Task: estimate the PBEsol on HSE06 geometries result for an O–O defect pair (O_i–O_i) in hexagonal lanthanum oxide in P-3m1, no. 164 (-1 charge state, S = 1/2, symmetry close to C1) (remark: this charge is never the stable one).
Answer: total net spin on lanthanum atoms 0.00 electrons and total net spin on oxygen atoms 1.00 electrons